With r²SCAN, we obtain for an O atom (bonded to 3 In and 1 Zn; 3.04 Å from the defect) at an O vacancy holding one H (charge +1; as H on metal; the missing O was bonded to 2 In, 1 Ga and 1 Zn; nearest metals Ga at 1.8 Å, In at 2.2 Å, In at 2.3 Å, Zn at 2.4 Å and In at 3.6 Å) in amorphous InGaZnO4 (cooled at 270 K/ps) (remark: such values missed their lab check; a learned potential made the glass) a C_Q(¹⁷O) of 3.57 MHz and an EFG asymmetry parameter η of 0.40.